Simulation summary

[LDA] orthorhombic Ba₄MnCuSi₆ (space group Fmm2) (remark: not the ground state; doubtful: it includes the strain energy of another functional's geometry): energy of mixing from Ba2CuSi3 and Ba2MnSi3 in the Fmmm structure = 6.126 meV/atom